Computed values

Q: What does HISS give for the point defect C(i) in beta-N4Si3 (spin-polarized, total moment 1 μB at charge state -1 and 0 μB at charge state -2, not the lowest-energy structure but a metastable one at charge state -1) (remark: such values missed their lab check)?
A: The emission linewidth at 0 K for electron capture by the -1 charge state is 0.46 eV and the luminescence band width at 0 K for capture of a hole by the defect with charge -2 is 0.65 eV.

Q: What does RPBE//rev-vdW-DF2 give for SiBr2(ads) → SiBr(ads) + Br(ads) on TiSi(210) (Si termination, b < c < a setting) (remark: not checked against measurements)?
A: The reaction energy for separately adsorbed reactants and products is -0.04 eV.

Task: estimate the r2SCAN+rVV10 result for one HF molecule in amorphous hydrogenated silicon carbide (a-SiC:H) containing 42 at.% hydrogen (Si40C44H60 model) (at the saddle point for passage through one cell's bottleneck, whose centre lies 1.34 Å from the closest atom of the undistorted glass network, closest approach 1.24 Å between H and H) (remark: the glass is a bond-switching model).
Answer: highest harmonic normal-mode frequency of the gas species with the glass network fixed 3280 cm^-1, ω_harm of the guest (2nd highest mode, fixed host) 610 cm^-1, 3rd highest harmonic eigenfrequency of the guest with the glass immobilised 580 cm^-1, rigid-host harmonic frequency ω of guest mode 4 (in descending order of frequency) 260 cm^-1 and rigid-host harmonic frequency ω of guest mode 5 (in descending order of frequency) 200 cm^-1

Q: What does DFT (r2SCAN) give for the V(Al)-F(O) complex in α-Al2O3 [R-3c] (ground-state structure at each charge state q) (remark: not checked against measurements)?
A: The lowest of the three principal elastic dipole components, charge -2, Fermi level pinned to the VBM (positive = lattice dilation) is 0.7 eV, the middle of the three eigenvalues of the elastic dipole P, charge state q = -2, Fermi level pinned at the VBM, P > 0 for expansion is 9.5 eV and the largest principal value of the elastic dipole tensor in charge state -2 with the Fermi level at the VBM (positive for lattice expansion) is 11.0 eV.

Q: What does rev-vdW-DF2 give for NiCp(NO) adsorbed on Ni(111) (remark: this method missed its lab check on binding energies)?
A: The ΔG of adsorption at 200 °C and a pressure of 10 Pa, harmonic adsorbate model is -0.87 eV, the ΔG of adsorption at 300 °C and a pressure of 10 Pa, harmonic adsorbate model is -0.60 eV and the ΔG of adsorption at 400 °C and a pressure of 10 Pa, harmonic adsorbate model is -0.33 eV.

Q: What does HISS give for an O vacancy with added H near the interface of amorphous HfO2 on monolayer WSe2 (within non-crystalline HfO2, 2.0 Å from interface no. 1) (remark: one site in one model; shallow levels aren't counted; the passivant doesn't stay bonded at the defect; a nearby site is lower; a lower state of another sort isn't counted; includes a wider rearrangement of the stack)?
A: The stable charge state with the Fermi level at the VBM of monolayer WSe2 is 3 e and the energetically most favourable defect charge with the Fermi level at the CB edge of a single WSe2 layer is 1 e.

Q: What does r2SCAN+rVV10 give for a free-standing (112) film of 8 cation layers cut from tetragonal (P42/nmc) ZrO2 (indexed on a 3.6 × 3.6 × 5.2 Å cell, with 4 H2O taken up on each face per 37 Å² cell) (remark: not checked against measurements; it may have no barrier to the lower form; only metastable)?
A: The Δd_1,2/d_bulk (cation layers counted from the surface, average of both surfaces) is 0.8 %, the Δd_2,3/d_bulk (cation layers counted from the surface, average of both surfaces) is 0.2 %, the Δd_3,4/d_bulk (cation layers counted from the surface, average of both surfaces) is 1.1 % and the Δd_4,5/d_bulk (cation layers counted from the surface, average of both surfaces) is -0.3 %.

Q: What does HSE06 on r2SCAN geometries give for In2O3 (Ia-3) with H on 2.08% of the O sites (9.5×10²⁰ cm⁻³) (periodic array of neutral dopants, at the undoped r2SCAN lattice, no spin-orbit coupling) (remark: not checked against measurements)?
A: The root-mean-square matrix element for electron scattering by dopants, multiplied by the cell volume, at wavevector transfer 0.62 Å⁻¹ and 1.21 eV from the band edge is 180 eV Å³.

Task: estimate the ωB97M-V//ωB97X-D3(BJ) result for the gas-phase dissociation Ca(O2CH)⁺ → Ca + O2CH⁺ (rearranged) (remark: not checked against measurements).
Answer: energy change on dissociation at 0 K 6.68 eV

Q: What does r2SCAN+rVV10 give for monoclinic ZrO2, space group P21/c, with Al on 6.25% and V on 6.25% of cation sites (σ = 0, single SQS configuration, Zr28Al2V2O64)?
A: The effective coordination number (ECN) of Al is 4.8, the mean bond length around Al is 1.881 Å, the effective coordination number (ECN) of Zr is 6.4, the mean bond length around Zr is 2.128 Å, the effective coordination number (ECN) of V is 4.4 and the mean bond length around V is 1.810 Å.

Task: estimate the rev-vdW-DF2//r2SCAN+rVV10 result for the reaction MoCl5 → MoCl4* + Cl* (with one of the surface's O pulled off it and onto the Mo) on OH-terminated amorphous TiO2 (4.1 OH nm⁻²) (cell footprint 1.46 nm²) (remark: not checked against measurements; one patch of a glass that a learned potential made; other bonds change too).
Answer: E(adsorbed products) − E(separated reactants) -1.75 eV

Q: What does transition-state theory on HSE06-D3(BJ)//r2SCAN+rVV10 (no better than guessing on published processes) give for the initial uptake of bis(ethylcyclopentadienyl)ruthenium after the inhibitor aniline (100 Pa; a layer with a one-molecule gap in each cell wherever it stays) on wurtzite CoO(0001) with 5.7 bridging OH per nm² (a model of cobalt's native oxide) versus methylated amorphous SiO2 (a model of SiOCH), with 2.8 Si-CH3 and 1.4 OH per nm² (gas-phase precursor at a pressure of 10 Pa) (remark: r2SCAN+rVV10 missed its lab check on sticking probabilities; first steps on ideal surfaces, not a film's selectivity; one patch of a glass that a learned potential made; the limits are for a further step that takes 1 s or no time; the slab may have a lower form; this approach missed its lab check on selectivity; uptake on SiOCH is rough; uptake on oxidised Co is rough)?
A: The lower limit of log10 of the uptake rate on oxidised Co over that on SiOCH at 150 °C is -2.8 and the log10 of the oxidized-Co/SiOCH uptake rate ratio, upper limit, at 150 °C is 0.5.

Q: What does ωB97M-V//ωB97X-D3(BJ) give for gaseous (CH2SiCl2)2 (name: 1,1,3,3-tetrachloro-1,3-disilacyclobutane)?
A: The Si 3p AO contribution to the excess-electron MO (optimized anion) is 37 %, the Cl 3p AO contribution to the excess-electron MO (optimized anion) is 29 %, the Si 3s AO contribution to the excess-electron MO (optimized anion) is 24 %, the C 2p AO contribution to the excess-electron MO (optimized anion) is 6 % and the r_rms of the extra electron's orbital in the relaxed anion is 2.1 Å.

Q: What does DFT (r2SCAN) give for a Ga atom (bonded to 4 O; 3.91 Å from the defect) at an O vacancy (charge +2; the missing O was bonded to 2 Ga and 1 Zn; nearest metals Ga at 2.3 Å, Zn at 2.6 Å, Ga at 3.0 Å, Ga at 3.4 Å and Zn at 3.4 Å) in amorphous InGaZnO4 (remark: such values missed their lab check; a learned potential made the glass; the sign means little, as η is near 1)?
A: The ⁷¹Ga quadrupolar coupling constant C_Q is 8.9 MHz and the quadrupolar asymmetry is 0.91.

Task: estimate the r2SCAN+rVV10 on rescaled PBEsol geometries result for the solute Ru on the (100) surface of Cu [Fm-3m] (unreconstructed, with the step along [011], on the vicinal (9 -1 1) surface with terraces 11.4 Å wide, one Ru per 7.6 Å of step, with Ru attached to the step as an adatom) (remark: relaxed with another moment than this method's).
Answer: μ(Ru) 2.0 Bohr magnetons

Q: What does ωB97M-V//r2SCAN+rVV10 give for the reaction HfCl2* + 2 F* → Hf vacancy + HfF2Cl2(g) at a top Hf atom (originally bonded to 6 F) on amorphous HfOF2 (1.39 nm² cell) (remark: not checked against measurements; one site of one small amorphous model)?
A: The E_des(etch product) is 3.05 eV.

Task: estimate the HISS result for interstitial Mo in monoclinic HfO2 [P21/c] (net spin 0 μB at charge 0 and 1 μB at charge -1, in a metastable form at charge 0) (remark: a lower electronic state was found; the carrier changes its orbital on the way; from an extrapolated curve; such barriers missed their lab check, and real ones can be far lower).
Answer: ΔE_b for electron capture, q = 0 (classical, from potential energy curves along the configuration coordinate) 0.05 eV

Task: estimate the DFT (r2SCAN) result for the point defect V(O) in bixbyite O3Y2 (M_tot = 1 μ_B at q = +1, M_tot = 0 μ_B at q = 0) (remark: such energies were too low in their lab check).
Answer: vertical luminescence energy for conduction-band electron capture, initial defect charge +1 0.50 eV and vertical photoionisation energy for electron release from charge state 0 1.93 eV

Q: What does r2SCAN with semicore states give for an O atom (bonded to 3 In and 1 Zn at 1.97 to 2.27 Å) in amorphous In-Ga-Zn oxide (In:Ga:Zn = 2:1:1) (defect-free, quenched sample 5) (remark: such values missed their lab check; a learned potential made the glass)?
A: The ¹⁷O quadrupole coupling constant (C_Q) is -2.32 MHz.

Q: What does ωB97M-V/SMD//B3LYP-D4 give for the Ge–N bond-breaking step in wet etching of surface-oxidized germanium nitride by aqueous H2O2 (Ge(OH)3-NH2 cluster, no O–O scission) (3 added explicit waters, c(etchant) = 1 mol/L, along the associative path) (remark: this method missed its lab check)?
A: The in vacuo electronic energy contribution to the free energy of activation at 25 °C is -38.6 kJ/mol, the implicit-solvent correction to the activation free energy at 25 °C is 27.9 kJ/mol, the ΔZPE‡ at 25 °C is 3.9 kJ/mol, the thermal enthalpy contribution to the Gibbs free energy of activation at 25 °C is -7.0 kJ/mol and the −TΔS‡ at 25 °C is 65.6 kJ/mol.

Q: What does RPBE//rev-vdW-DF2 give for Al(CH3)Cl(a) → AlCl(a) + CH3(a) on the tungsten (110) surface (remark: a bond is so stretched that an adsorbate may be little more than its pieces; the barrier may be far too high, as the path may not begin at the reactant's lowest pose)?
A: The activation energy from the adsorbed reactant is 0.48 eV.

Q: What does DFT (r2SCAN) give for a Zn atom (neighbours O at 1.91, 1.96, 2.11 and 2.13 Å; H at 1.68 Å; nearest metal Ga at 2.89 Å; 1.68 Å from the defect) at interstitial H (charge 0; as H on metal; nearest metals Zn at 1.7 Å, Ga at 2.0 Å, In at 2.9 Å, In at 3.0 Å and Ga at 3.2 Å) in amorphous 2:1:2 indium-gallium-zinc oxide (remark: a learned potential made the glass; the structure isn't a minimum in HSE06; this form is never the stable one in HSE06)?
A: The s-projected atomic spin population (PAW sphere) is -0.002 electrons, the n_p↑ − n_p↓ within the atomic PAW sphere is 0.010 electrons and the d contribution to the atomic spin moment inside the PAW sphere is 0.081 electrons.

Task: estimate the r2SCAN ΔSCF on r2SCAN+rVV10 geometries result for an O atom (in C2H4O2; bonded to H and C; donating an H bond to O) of reacted acetic acid (turned into C3H7O2 (with CH3 from the slab, on Si)) on amorphous SiO2 with 2.1 OSiMe3 and 2.1 OH per nm² (0.69 nm⁻² coverage) (remark: its lab check passed, but had no case like this; one small patch, and a learned potential made the glass; the surface is metastable, as it has a lower form; other products may be lower).
Answer: O 1s binding energy (referenced to the vacuum level of the adsorbate-free surface, calibrated to one measured line) 537.27 eV, O 1s binding energy shift relative to the substrate peak -0.32 eV, O 1s BE shift from the substrate line (initial-state part only) -0.72 eV and O 1s XPS shift due to final-state effects, measured from the substrate's own peak 0.40 eV

Task: estimate the DFT (PBEsol) result for the point defect Ti(In) in bixbyite In2O3 [Ia-3] (In site with C2 symmetry, charge state +1).
Answer: Ti-O bond length (2 nearest O atoms) 1.94 Å, Ti–O stretching force constant for the 2 nearest O neighbors 5.3 eV/Å², distance from Ti to each of its 3rd to 4th closest O neighbors 1.97 Å, radial force constant per pair for the 3rd to 4th shortest Ti–O distances 3.9 eV/Å², Ti–O distance (5th to 6th nearest O atoms) 2.16 Å and bond-stretching force constant k between Ti and its 5th through 6th closest O atoms 0.4 eV/Å²